{"compound": "CH2CHCH* on Rh(100)", "method": "RPBE//rev-vdW-DF2", "remark": "the same calculation in rev-vdW-DF2 missed its lab check", "E_f (vs. CH4(g), H2(g)) [eV]": 3.18}